First-principles data

Crystal, Symmetry, Functional, Theoretical band gap [eV]
orthorhombic Ca₃SiS, Imma, HSE06 hybrid DFT, 1.10